Formula  Case  Functional  Remark  ¹¹⁵In quadrupolar coupling constant C_Q [MHz]
amorphous InGaZnO4 (a-InGaZnO4)  In atom (bonded to 5 O; 3.59 Å from the defect) at interstitial H (charge -1; as H on metal; nearest metals Zn at 1.7 Å, Zn at 1.7 Å, Zn at 2.6 Å, Zn at 2.8 Å and Zn at 3.3 Å)  LAK on r²SCAN geometries  such values missed their lab check, which had only other elements; a learned potential made the glass; usually not the lowest form at this charge; includes a lasting rearrangement of the glass  184